Calculated properties

Calculations on niobium indium carbide MAX phase in P6₃/mmc with DFT (r2SCAN) yield a spectral bandwidth of optical hyperbolicity of 0.00 eV, a chroma of 6, a CIELAB L* of 74, an a* (redness/greenness) of 2, a b* of -5 and a smallest principal plasma frequency ħω_p of 3.18 eV.
Calculations on NbW₂B₄ in Immm with DFT (r2SCAN) yield a spectral bandwidth of optical hyperbolicity of 0.00 eV, a chroma of 8, a CIELAB L* of 86, an a* (redness/greenness) of -2, a b* of 7 and a smallest principal plasma frequency ħω_p of 5.89 eV.
Calculations on Mg₃Pt₃Sn₂Ge in Imm2 with DFT (r2SCAN) yield a spectral bandwidth of optical hyperbolicity of 0.00 eV, a chroma of 37, a CIELAB L* of 90, an a* (redness/greenness) of -7, a b* of 37 and a smallest principal plasma frequency ħω_p of 6.27 eV.
With r2SCAN+rVV10, we obtain for Y6B7F6 in C2/m a spectral bandwidth of optical hyperbolicity of 0.25 eV, a chroma of 6, a CIELAB L* of 65, an a* (redness/greenness) of 3, a b* of 5 and a smallest principal plasma frequency ħω_p of 0.75 eV.
With DFT (r2SCAN), we obtain for milotaite (PdSbSe) a spectral bandwidth of optical hyperbolicity of 0.00 eV, a chroma of 5, a CIELAB L* of 73, an a* (redness/greenness) of 3, a b* of -4 and a smallest principal plasma frequency ħω_p of 2.91 eV.
Calculations on YBi₂Te in P4/nmm with r2SCAN+rVV10 yield a spectral bandwidth of optical hyperbolicity of 0.00 eV, a chroma of 11, a CIELAB L* of 81, an a* (redness/greenness) of 0.00, a b* of 11 and a smallest principal plasma frequency ħω_p of 2.71 eV.
Calculations on Li₄ZrPt₃Au₂ in P4/mmm with DFT (r2SCAN) yield a spectral bandwidth of optical hyperbolicity of 0.00 eV, a chroma of 5, a CIELAB L* of 81, an a* (redness/greenness) of 0.00, a b* of 5 and a smallest principal plasma frequency ħω_p of 5.04 eV.
Calculations on ScTaN₂ in P6₃/mmc with DFT (r2SCAN) yield a spectral bandwidth of optical hyperbolicity of 0.00 eV, a chroma of 5, a CIELAB L* of 76, an a* (redness/greenness) of 1, a b* of -5 and a solar absorptance of a flat surface of 54 %.
Calculations on SrMg₂In in Cmcm with DFT (r2SCAN) yield a spectral bandwidth of optical hyperbolicity of 0.00 eV, a chroma of 1, a CIELAB L* of 86, an a* (redness/greenness) of -1, a b* of -1 and a smallest principal plasma frequency ħω_p of 2.66 eV.
Calculations on Ta₂WSi₆ in C222 with DFT (r2SCAN) yield a spectral bandwidth of optical hyperbolicity of 0.00 eV, a chroma of 2, a CIELAB L* of 77, an a* (redness/greenness) of -1, a b* of -1 and a solar absorptance of a flat surface of 51 %.
Calculations on TiMoRe₂ in Fm3̄m with DFT (r2SCAN) yield a spectral bandwidth of optical hyperbolicity of 0.00 eV, a chroma of 2, a CIELAB L* of 80, an a* (redness/greenness) of 2, a b* of 0.00 and a smallest principal plasma frequency ħω_p of 3.93 eV.
Calculations on PtZnGe in F-43m with DFT (r2SCAN) yield a spectral bandwidth of optical hyperbolicity of 0.00 eV, a chroma of 37, a CIELAB L* of 87, an a* (redness/greenness) of -1, a b* of 37 and a smallest principal plasma frequency ħω_p of 7.91 eV.